Q: What does PBEsol give for Hf-site Sc in Co4 Hf1 V1 (F-43m) (site fraction 1/4) (remark: doubtful)?
A: The total spin moment m_s of the cell is 5.013 μ_B.

Task: estimate the mBEEF result for Pd1 Ti2 Zn1 (100) (I4/mmm) (film thickness 5.8 Å).
Answer: workfunction 4.03 eV

Task: estimate the r2SCAN+rVV10 result for the (100) surface of FeRhCo2 (I-4m2) (7.2 Å film).
Answer: magnetic moment 2.01 μ_B/atom

Task: estimate the HSE06+D3(BJ) result for a neutral Ga-on-In antisite (site 1 of 4) in Ga2 In4 S1 Se5 (P3m1) (36-atom supercell, referenced to the pure elements) (remark: doubtful: it includes the strain energy of another functional's geometry).
Answer: defect formation enthalpy ΔH_f -0.08 eV

Q: What does HSE06 give for Sc-site Zr in Cr1 Mg1 S4 Sc1 (Imma) (site fraction 1/4) (remark: doubtful: the moment doesn't fit the electron count, so bands are partly filled on this k-mesh)?
A: The calculated width of the largest electronic gap close to E_F is 2.068 eV, the calculated HOMO-LUMO gap is 0.000 eV, the total spin moment m_s of the cell is 12.5 μ_B and the maximum local spin moment is 3.131 μ_B.

Task: estimate the HSE12s result for Mn5 Nb4 Zr1 (101) (P4/mmm) (film thickness 11.9 Å).
Answer: calculated E_gap 0.00 eV

Task: estimate the MEAM (force field) result for the (110) surface of MnFe2Ni2 (P4/mmm) (3.5 Å film).
Answer: surface energy per unit area 1.96 J m⁻²

Q: What does r2SCAN give for Ba3AuAg3 (C2/m)?
A: The calculated E_gap is 0.00 eV.

Task: estimate the PBEsol result for a neutral native Sc interstitial in Ba1 Ir1 O6 Sc1 (P312) (simulation box of 27 atoms).
Answer: near-Fermi-level density of states (DOS, window half-width ≈ 0.4 eV) 0.340 states/eV per atom, spin polarisation of the electronic states near the Fermi level 5.40 %, total spin moment m_s of the cell 8.802 μ_B and maximum local spin moment 1.237 μ_B

Q: What does rMS-RPBEl give for iron (111) (Fm-3m) (film thickness 5.9 Å) (remark: doubtful)?
A: The workfunction is 4.58 eV.
As measured, Fe (bcc, Im-3m) has a work function of 4.81 eV (single crystal, (111) face, photoemission).

Q: What does HSE06+D3(BJ) give for Hf-site vanadium (site 1 of 2) in Hf3 S8 Sn1 (P2/m) (site fraction 1/6)?
A: The calculated width of the largest electronic gap close to E_F is 0.873 eV, the calculated HOMO-LUMO gap is 0.873 eV, the total spin moment m_s of the cell is 1 μ_B and the maximum local spin moment is 1.016 μ_B.

Task: estimate the PBEsol result for a slab model of the (110) surface of Ca1 Co1 H6 Li1 (thickness of about 9 Å, with substitution of the outermost H by Cl) (remark: doubtful).
Answer: spin polarisation of the electronic states near the Fermi level 9.61 % and maximum local spin moment 0.480 μ_B

Task: estimate the PBEsol result for ordered CuAl0.75Ga0.25Se0.5Te1.5 (P1) (remark: doubtful: the gap is so narrow that the bands may be crossed or inverted).
Answer: calculated E_gap 0.02 eV

Q: What does r2SCAN give for the (10-10) surface of MgPtSn (P-62m) (10.7 Å film)?
A: The near-Fermi-level density of states (DOS, window half-width ≈ 0.2 eV) is 0.368 states/eV per atom.

Q: What does HSE06 give for O-site Si (4-fold site) in post-perovskite magnesium metagermanate (site fraction 1/30)?
A: The unit-cell edge length a is 2.823 Å, the unit-cell edge length b is 9.681 Å, the unit cell dimension c is 7.152 Å, the average distance from the dopant site to its 4 nearest neighbors is 2.211 Å and the change in cell volume per atom is 7.581 %.

Q: What does SCAN+rVV10 give for Ga2 Ni3 Sc1 (10-10) (P63/mmc) (film thickness 7.0 Å)?
A: The workfunction is 4.65 eV.